Computed values

BaAu (Pnma), (100) slab, Ba-terminated, with Au beneath; DFT (r2SCAN); vacuum work function 2.05 eV
AlSiP3 (Pnma), pair of Al_Si and Si_Al antisite defects, charge: 0; DFT (r2SCAN); formation energy of a close antisite pair 0.99 eV
inverse perovskite Ca3SnO, (100) slab, terminated by half a layer of Ca2O, with CaSn beneath; DFT (r2SCAN) (remark: The ionisation energy lies outside the usual range, so it may be wrong); surface energy σ 1.10 J/m2
antimony trisulfide (C2/m), Sb_{S}, lattice site 4i, frac. coords [0.13, 0, 1.07]; hybrid DFT (HSE06); ε(+/-) − E_v 0.89 eV; E_c − ε(+/-) 0.72 eV
Tl2Fe3S4 (Ibam), (123) slab, terminated by 2 Fe, with Fe beneath; DFT (r2SCAN); surface energy σ 0.43 J/m2
Y3P2Se (P-3m1), (10-12) slab, Y-terminated, with YP2Se beneath; DFT (r2SCAN); azimuthally averaged tensile surface stress 1.4 N/m
Ca2TiO4 (Pnma), V_{Ca}×, Wyckoff 4a, (x, y, z) = (0, 0, 0), Ca-rich chemical potentials; DFT (r2SCAN); formation energy before geometry optimization 10.99 eV; ΔM_tot 2 μB
ZrS2 (R-3m), O on S's site, site 6c at 0 0 0.21, in the growth that favours it most; r2SCAN+rVV10 with HSE06 band edges; E_form (E_F at midgap) 0.69 eV
YbSe2 (P4/nmm), (111) slab, Yb-terminated, with Se beneath; DFT (r2SCAN); azimuthally averaged tensile surface stress 0.7 N/m
Cs2HgO2 (I4/mmm), (001) slab, Cs-terminated, with O beneath, from the bulk band edges; hybrid DFT (HSE06); electron affinity 0.08 eV
KCuZrSe3 (Cmcm), (001) slab, terminated by half a layer of KCuSe, with Se beneath, from the bulk band edges; hybrid DFT (HSE06); electron affinity 3.89 eV
Li2Pt(IO3)6 (P3), N_{O}, 3d site at (0.53, 0.39, 0.32); r2SCAN with HSE06 band edges; zero-phonon line (ZPL) for hole capture at q = -1 2.23 eV; lattice reorganization energy λ (h⁺ capture, initial q = -1) 0.77 eV; mean phonon energy ħω for hole capture at q = -1 58 meV; lower bound on the HR factor for hole capture at charge -1 13.3; classical energy barrier for hole capture by multiphonon emission at charge -1 0.68 eV; PL peak position for radiative hole capture by the -1 charge state 1.45 eV